Within HSE06, interstitial Se in Mg3Te2Se [Cc] is found to have a charge-state transition level (2+/+) referenced to the VBM of 0.10 eV, a charge-state transition level (2+/+) under the CBM of 3.10 eV, a charge-state transition level (+/0) referenced to the VBM of 0.50 eV, a charge-state transition level (+/0) under the CBM of 2.70 eV, a charge-state transition level (0/2−) referenced to the VBM of 2.40 eV and a charge-state transition level (0/2−) under the CBM of 0.81 eV.